First-principles data

Formula, System, Functional, Remark, Result
β-Si3N4(0001) with 6.0 NH2 and 6.0 NH per nm², "band of the N-H stretch of NH bonded to two Si (the lower in wavenumber of 2 such; one mode per cell) at the reacting site after the step N-H* + Hf(OMe)4 → N-Hf(OMe)3* + MeOH, 1.5 nm² cell", rev-vdW-DF2, not checked against measurements; the product may have lower forms, "infrared intensity (per cell, field normal to the surface) 11 km/mol"
diamond-cubic Ge Σ3 (22-1)/(001)[1-10] ATGB, -, DFT (PBEsol), not checked against measurements; may not be converged, work of separation 1.64 J/m²
gas-phase reaction Rh(C2H4)2(acac) → Rh(C2H4)(acac) + C2H4, acac: acetylacetonate, a collision-limit estimate on ωB97M(2)//PBE0-D3(BJ) with Lindemann falloff, not checked against measurements, "log10 of an upper bound on the rate constant in s⁻¹ (300 °C, in 100 Pa of N2) 2.2"
bare Si(100) p(2×2) surface with tilted dimers, "N atom (in NH2; bonded to 2 H, and to Si of the surface; one of 2 alike) of reacted N2H4 (split into 2 × NH2 (on Si)), coverage 0.85 per nm²", r2SCAN+rVV10, other products may be lower, bond length N-H 1.01 Å; bond length N-Si (to the surface) 1.71 Å; height above the adsorbate-free surface's top heavy atom 1.5 Å